Computed values

Crystal	Space group	Functional	RI (long-wavelength limit)	ion-clamped dielectric constant	Real refractive index (589 nm)	Long-wavelength refractive-index anisotropy	Birefringence at 589 nm	Abbe number
KBa$_{2}$P$_{5}$O$_{15}$	No. 7	r2SCAN shifted to the HSE06 gap	1.59	2.51	1.60	0.008	0.008	79